Simulation summary

Within r2SCAN+U+rVV10, SnMnTlBr5 (#15) is found to have a Mn spin moment magnitude (with SOC) of 4.42 μB.

Within r2SCAN+rVV10, MnNb2Te6 (C2/m) is found to have a Mn spin moment magnitude (with SOC) of 3.50 μB.

Within r²SCAN, CuPt4Mn3 (#47) is found to have a Mn spin moment magnitude (with SOC) of 4.02 μB and a net spin magnetic moment including spin–orbit interaction of 4.53 μB per formula unit.

AmCm3Zr4O14 (#166) was studied in r²SCAN, where its Am spin moment magnitude (with SOC) equals 5.21 μB, its magnitude of the Cm spin magnetic moment with spin-orbit coupling equals 6.20 μB and its net spin magnetic moment including spin–orbit interaction equals 0.99 μB per formula unit.

MnTa2B2 (#71) was studied in r²SCAN, where its Mn spin moment magnitude (with SOC) equals 1.99 μB.

Ru2MnTa (#123) was studied in r²SCAN, where its Mn spin moment magnitude (with SOC) equals 3.88 μB.

Within r²SCAN, GaCo4Pa2P3 (#115) is found to have a Pa spin moment magnitude (with SOC) of 0.14 μB.

CuPtPdFe (#119) was studied in r²SCAN, where its Fe spin moment magnitude (with SOC) equals 3.44 μB, its Pd spin moment magnitude (with SOC) equals 0.30 μB, its Pt spin moment magnitude (with SOC) equals 0.36 μB and its net spin magnetic moment including spin–orbit interaction equals 4.01 μB per formula unit.

Within r2SCAN+rVV10, Pa2CrNa2Se6 (#2) is found to have a Cr spin moment magnitude (with SOC) of 3.58 μB and a Pa spin moment magnitude (with SOC) of 0.84 μB.

AmPa2O6 (#164) was studied in r²SCAN, where its Pa spin moment magnitude (with SOC) equals 0.05 μB and its Am spin moment magnitude (with SOC) equals 5.44 μB.

Within r²SCAN, AmLi7O6 (#146) is found to have an Am spin moment magnitude (with SOC) of 3.75 μB and a net spin magnetic moment including spin–orbit interaction of 3.88 μB per formula unit.

Within r²SCAN, YbKO2 (#194) is found to have an Yb spin moment magnitude (with SOC) of 0.84 μB and a net spin magnetic moment including spin–orbit interaction of 0.92 μB per formula unit.

Within r2SCAN+rVV10, Sn4PuTe5 (#139) is found to have a Pu spin moment magnitude (with SOC) of 5.18 μB and a net spin magnetic moment including spin–orbit interaction of 5.57 μB per formula unit.

Bi2MnSe4 (Fd-3m) was studied in r2SCAN+rVV10, where its Mn spin moment magnitude (with SOC) equals 4.24 μB.

AmInFr2I6 (#225) was studied in r2SCAN+rVV10, where its Am spin moment magnitude (with SOC) equals 6.12 μB.

CmMo2O7F (#13) was studied in r²SCAN, where its magnitude of the Cm spin magnetic moment with spin-orbit coupling equals 6.11 μB.

Within r²SCAN, WMoFeB2 (Imm2) is found to have a Fe spin moment magnitude (with SOC) of 1.73 μB.

PuLa3O8 (#63) was studied in r2SCAN+U, where its Pu spin moment magnitude (with SOC) equals 1.11 μB.

Within r2SCAN+rVV10, GdPoI (Pmmn) is found to have a Gd spin moment magnitude (with SOC) of 7.00 μB.

Within r²SCAN, Sn3FeLa3 (#12) is found to have a Fe spin moment magnitude (with SOC) of 3.00 μB.

Within r²SCAN, Cr6WV5 (#65) is found to have a V spin moment magnitude (with SOC) of 0.97 μB, a W spin moment magnitude (with SOC) of 0.44 μB and a net spin magnetic moment including spin–orbit interaction of 3.57 μB per formula unit.

Rh2NiHf (#123) was studied in r²SCAN, where its Ni spin moment magnitude (with SOC) equals 0.62 μB, its Rh spin moment magnitude (with SOC) equals 0.27 μB and its net spin magnetic moment including spin–orbit interaction equals 0.94 μB per formula unit.

Within r²SCAN, NiAs-type chromium antimonide (#194) is found to have a Cr spin moment magnitude (with SOC) of 3.24 μB.

Within r²SCAN, NpMgSr2O6 (#14) is found to have a Np spin moment magnitude (with SOC) of 0.94 μB.

plutonium sesquioxide (#164) was studied in r2SCAN+U, where its Pu spin moment magnitude (with SOC) equals 4.16 μB.

GdHg (Pm-3m) was studied in r²SCAN, where its Gd spin moment magnitude (with SOC) equals 7.31 μB and its net spin magnetic moment including spin–orbit interaction equals 7.73 μB per formula unit.

Within r²SCAN, Mg2AmH6 (#123) is found to have an Am spin moment magnitude (with SOC) of 5.85 μB.

Co5MnHf2B2 (#127) was studied in r²SCAN, where its Mn spin moment magnitude (with SOC) equals 3.50 μB and its net spin magnetic moment including spin–orbit interaction equals 5.63 μB per formula unit.

Na3LiU2Se6 (C2/m) was studied in r2SCAN+rVV10, where its U spin moment magnitude (with SOC) equals 1.88 μB and its net spin magnetic moment including spin–orbit interaction equals 3.78 μB per formula unit.

Within r²SCAN, AlIrFeMn (#216) is found to have a Mn spin moment magnitude (with SOC) of 3.43 μB and a Fe spin moment magnitude (with SOC) of 2.20 μB.

Within r²SCAN, PuCu2Li2S4 (#12) is found to have a Pu spin moment magnitude (with SOC) of 3.92 μB and a net spin magnetic moment including spin–orbit interaction of 3.86 μB per formula unit.

Within r2SCAN+U, NiBi2GeO6 (#146) is found to have a Ni spin moment magnitude (with SOC) of 1.69 μB.